Computed values

Sc3Si2 in P4/mbm
functional: DFT-r2SCAN
room-temperature resistivity: 60.5 uOhm cm

rock-salt TiC in Fm3̄m, +1.5% uniaxial strain parallel to [001]
functional: DFT-r2SCAN
room-temperature resistivity: 12.4 uOhm cm
observed: unstrained TiC (cubic (A1), Fm-3m): resistivity 68 μΩ cm

IrPtGeSi in Pmc2₁
functional: DFT-r2SCAN
room-temperature resistivity: 23.7 uOhm cm

RuIn₂ in P4/mmm
functional: DFT-r2SCAN
room-temperature resistivity: 6.9 uOhm cm

MgScNiCu in F-43m
functional: DFT-r2SCAN
room-temperature resistivity: 11.4 uOhm cm

Nb₃V in Cmcm
functional: DFT-PBEsol
room-temperature resistivity: 31.3 uOhm cm

PtIrGe₂ in Pmc2₁
functional: DFT-r2SCAN
room-temperature resistivity: 20.0 uOhm cm

MoNb₆Pd in I4/mmm
functional: DFT-PBEsol
room-temperature resistivity: 22.0 uOhm cm

V2W3C2N3 in P-6m2
functional: DFT-PBEsol
room-temperature resistivity: 57.4 uOhm cm

CaNiRuGe₂ in I4̄m2
functional: DFT-r2SCAN
room-temperature resistivity: 15.9 uOhm cm

MgRhCu2 in I-4m2
functional: DFT-r2SCAN
room-temperature resistivity: 7.8 uOhm cm

YNiGe₂ in R3̄m
functional: DFT-r2SCAN
room-temperature resistivity: 15.8 uOhm cm

CaAl₄ in I4/mmm
functional: DFT-PBEsol
room-temperature resistivity: 22.1 uOhm cm

PdCuAl₂ in Fm3̄m
functional: DFT-PBEsol
room-temperature resistivity: 7.5 uOhm cm

V6GeAs in Pm-3
functional: DFT-r2SCAN
room-temperature resistivity: 90.6 uOhm cm

MoP4 in C2/m
functional: DFT-PBEsol
room-temperature resistivity: 47.7 uOhm cm

ZrRuAuZn in Pmmm
functional: DFT-r2SCAN
room-temperature resistivity: 22.8 uOhm cm

BaSrCu₂Si₂ in P3̄m1
functional: DFT-r2SCAN
room-temperature resistivity: 28.6 uOhm cm

LiPdH in P4/mmm
functional: DFT-PBEsol
room-temperature resistivity: 7.1 uOhm cm

Rh₂ZnB₂ in I4/mmm
functional: DFT-PBEsol
room-temperature resistivity: 11.9 uOhm cm

Y2ScAg in P4mm, on the lattice of Y2ScZn
functional: DFT-PBEsol
room-temperature resistivity: 69.7 uOhm cm

Rh2CuGa in Fm-3m
functional: DFT-r2SCAN
room-temperature resistivity: 6.9 uOhm cm

NbSn in P2₁3
functional: DFT-r2SCAN
room-temperature resistivity: 38.6 uOhm cm

Hf2Nb2VN5 in P3m1
functional: DFT-PBEsol
room-temperature resistivity: 30.5 uOhm cm